DFT results

According to r2SCAN meta-GGA, the neutral B_i defect in CaB2NbO6 [R-3, #148] (40-atom cell, from the pure elements) has a formation energy E_f of 1.5 eV.
At the r2SCAN meta-GGA level, the neutral Ag_i defect in KAgRuCl6 [P312, #149] (27-atom cell, from the pure elements) shows a formation energy E_f of -0.7 eV.
According to MS-B86bl, the neutral H_i defect in Mg6Y2Zr [P6/mmm, #191] (27-atom cell, from the pure elements) (remark: doubtful: it includes the strain energy of another functional's geometry) has a formation energy E_f of -0.5 eV.
At the r2SCAN meta-GGA level, the neutral v_Ge defect (site 1 of 7) in Sn3Si5CGe7 [Cm, #8] (48-atom cell, from the pure elements) shows a formation energy E_f of 1.4 eV.
At the DFT-LDA level, the neutral v_La defect (next to 3 P and 3 S) in La3P2S [P-3m1, #164] (54-atom cell, from the pure elements) (remark: doubtful: it includes the strain energy of another functional's geometry) shows a formation energy E_f of 4.8 eV.
According to r2SCAN meta-GGA, the neutral v_Ni defect (next to 8 Co and 4 Ni) in Co3PdNi3 [I4mm, #107] (35-atom cell, from the pure elements) has a formation energy E_f of 1.8 eV.
According to HSE06 hybrid DFT, the neutral Va_W defect in VWIr2 [P4/mmm, #123] (32-atom cell, from the pure elements) (remark: doubtful: it includes the strain energy of another functional's geometry) has a formation energy E_f of 3.4 eV.
According to DFT-LDA, a neutral Sb-on-Ga antisite (site 4 of 6) in Ga6P4AsSb [Pm] (24-atom cell, from the pure elements) (remark: doubtful: it includes the strain energy of another functional's geometry) has a formation energy E_f of 2.2 eV.
According to r2SCAN+SOC, a neutral Sc-on-Al antisite (site 1 of 2) in Sc4AgAl3 [Pmmm] (32-atom cell, from the pure elements) (remark: doubtful: it includes the strain energy of another functional's geometry) has a formation energy E_f of 1.0 eV.
At the HSE06 hybrid DFT level, a neutral Pt vacancy (next to 10 Pt and 2 Sb) in Pt8Sb [I4/mmm] (27-atom cell, Sb-rich) (remark: doubtful: it includes the strain energy of another functional's geometry) shows a formation energy E_f of 0.1 eV.
According to DFT-LDA, the neutral v_S defect (site 5 of 5) in Cd6HgS5Se2 [R3m, #160] (42-atom cell, from the pure elements) (remark: doubtful: it includes the strain energy of another functional's geometry) has a formation energy E_f of 3.2 eV.
At the HSE06 hybrid DFT level, the neutral v_Zn defect (site 3 of 6) in Zn6SeTe5 [Cm, #8] (36-atom cell, from the pure elements) (remark: doubtful: it includes the strain energy of another functional's geometry) shows a formation energy E_f of 3.3 eV.
At the HSE06 hybrid DFT level, the neutral Mn_Cu defect in TlCuMnSe2 [I-4m2, #119] (25-atom cell, from the pure elements) (remark: not the ground state; doubtful: it includes the strain energy of another functional's geometry) shows a formation energy E_f of 0.5 eV.
At the DFT (PBEsol) level, a neutral N vacancy (next to 1 Al, 2 B and 1 In) in InAlB2N4 [Pmm2] (32-atom cell, from the pure elements) shows a formation energy E_f of 1.4 eV.
According to r2SCAN+rVV10, the neutral v_Ag defect in ScAgZrS4 [Imma, #74] (28-atom cell, from the pure elements) (remark: doubtful: it includes the strain energy of another functional's geometry) has a formation energy E_f of 1.3 eV.
At the WC level, the neutral O_i defect in Li2CrO2F [P-3m1, #164] (24-atom cell, from the pure elements) (remark: not the ground state; doubtful: it includes the strain energy of another functional's geometry) shows a formation energy E_f of 2.4 eV.
According to HSE06 hybrid DFT, the neutral Cd_Mg defect (site 1 of 3) in Mg3CdZn3O7 [Cm, #8] (28-atom cell, from the pure elements) (remark: doubtful: it includes the strain energy of another functional's geometry) has a formation energy E_f of 3.6 eV.
At the DFT (PBEsol) level, the neutral v_Sr defect in Sr2Ag5Ga3 [P-4m2, #115] (30-atom cell, from the pure elements) shows a formation energy E_f of 3.1 eV.
At the r2SCAN meta-GGA level, the neutral Cu_Ir defect (site 2 of 2) in Ti2Ir2CoCuAl2 [P-4m2, #115] (32-atom cell, from the pure elements) shows a formation energy E_f of 1.7 eV.
At the PET-MAD-S 1.6 (machine-learned potential) level, the neutral v_Mo defect in TaMoC2 [P-3m1, #164] (36-atom cell, from the pure elements) shows a formation energy E_f of 4.3 eV.
At the HSE06 hybrid DFT level, the neutral F_i defect in LuF3 [Pm-3m, #221] (32-atom cell, Lu-rich) shows a formation energy E_f of 6.4 eV.
According to r2SCAN meta-GGA, the neutral v_N defect (next to 6 Mo) in Ti2Mo6CN3 [C2, #5] (36-atom cell, from the pure elements) has a formation energy E_f of 1.7 eV.
At the MACE-MPA-0 (machine-learned potential) level, the neutral Ga_Sb defect in Zr5Ga2Sb [Fmmm, #69] (32-atom cell, from the pure elements) shows a formation energy E_f of 0.9 eV.
According to r2SCAN meta-GGA, the neutral Te_Se defect (site 1 of 3) in Cd4Hg2Se3Te3 [P3m1, #156] (36-atom cell, from the pure elements) has a formation energy E_f of 0.3 eV.
According to DFT-LDA, the neutral Va_Si defect in VSi2 [I4/mmm, #139] (27-atom cell, V-rich) (remark: doubtful: it includes the strain energy of another functional's geometry) has a formation energy E_f of 2.7 eV.
According to HSE06 hybrid DFT, the neutral Ga_i defect in Pt2GaSi [P21/m, #11] (32-atom cell, from the pure elements) (remark: doubtful: it includes the strain energy of another functional's geometry) has a formation energy E_f of 2.5 eV.
According to r2SCAN+SOC, the neutral v_Si defect in ZrPtSi [P63mc, #186] (36-atom cell, from the pure elements) (remark: doubtful: it includes the strain energy of another functional's geometry) has a formation energy E_f of 2.8 eV.
At the DFT (PBEsol) level, the neutral Ga_Ag defect in BaAgGa3 [I4mm, #107] (25-atom cell, from the pure elements) shows a formation energy E_f of -0.4 eV.
According to r2SCAN meta-GGA, the neutral Nb_Ta defect (site 1 of 3) in Ta5NbMo6 [Immm, #71] (24-atom cell, from the pure elements) has a formation energy E_f of 0.1 eV.
According to HSE06 hybrid DFT, a neutral Cu vacancy in CsCuBr3 [C2221] (40-atom cell, from the pure elements) (remark: doubtful: it includes the strain energy of another functional's geometry) has a formation energy E_f of 0.6 eV.
According to DFT (PBEsol), a neutral Al vacancy (site 1 of 8) in Al8PAs5Sb2 [Cm] (32-atom cell, from the pure elements) (remark: doubtful) has a formation energy E_f of 3.2 eV.
According to MACE-MPA-0 (machine-learned potential), the neutral v_Ba defect in BaInO3 [Pm-3m, #221] (35-atom cell, from the pure elements) has a formation energy E_f of 8.4 eV.